Simulation summary

PBEsol on HSE06 geometries gives the fluorine-vacancy pair (F_N–V_Ga) in wurtzite gallium nitride (charge +2, spin 3/2, about Cs symmetry, nucleus: Ga with 4 N at 1.93 to 1.94 Å, 1.93 Å from the atom with the most spin, mean of 2 alike, the higher in isotropic coupling's size of 2 such) (remark: a state with opposed spins is lower; the ground state is unsure) a quadrupole coupling eQVzz/h of ⁶⁹Ga of 6.73 MHz and a net spin on the atom (in its Voronoi cell) of 0.000 electrons.